Computed values

When orthorhombic ScGaTe3 (Cmc21) is calculated with r²SCAN+D3(BJ), the atomic volume is 31.1 Å^3/atom. When monoclinic Mg3Zn2S3Se2 (Cm) is calculated with vdW-DF2, the calculated energy gap is 1.93 eV. When Sr2Zn3 (Immm) is calculated with DFT-PBEsol, the polycrystalline longitudinal elastic wave velocity vl is 3.304 km s⁻¹, the transverse elastic wave velocity in the polycrystal is 1.821 km s⁻¹ and the Debye temperature from elastic constants is 206.1 K. When CrRh (Pmma) (at 2 GPa) is calculated with DFT-r2SCAN, the atomic volume is 12.5 Å^3/atom. When orthorhombic MgPbPAs (I212121) is calculated with DFT-PBEsol, the bulk modulus is 49 GPa. When orthorhombic InGa3P2Sb2 (Amm2) (same cell size and shape as InGa3P2As2) is calculated with DFT-r2SCAN, the nearest-neighbor distance averaged over all atoms is 2.396 angstrom and the average of the 4 shortest interatomic distances from the Sb site is 2.551 angstrom. We ran MACE-MPA-0 (machine-learned potential) on rhombohedral Na2TaBiO6 (R3) ((10-10) plane strained biaxially by +1.6%, remaining dimensions unchanged) and found that its total energy per atom referenced to zero strain is 5.392 meV atom⁻¹ and its average of the two in-plane principal stresses (tension taken as positive) is 3.972 GPa. When tetragonal TiIrCoGe (I-4m2) is calculated with SG4 (remark: without LO-TO splitting), the top zone-centre optical mode is 298 cm^-1. When tetragonal Cs2MgSiS4 (I-42m) is calculated with DD-r²SCANH, the calculated energy gap is 5.62 eV. When orthorhombic VH (Cccm) is calculated with DFT-HSE06, the density of states N(E) averaged over approximately EF ± 0.2 eV is 0.205 states/eV per atom and the avg. Fermi velocity vF is 6.078 10⁵ m/s. When cubic Ta3InB (Pm-3m) is calculated with DFT (LDA) (remark: without LO-TO splitting), the top zone-centre optical mode is 725 cm^-1. We ran HSE12s on tetragonal FeNi2ZnN (P4/mmm) (remark: doubtful) and found that its maximum site-projected spin moment is 3.191 μ_B.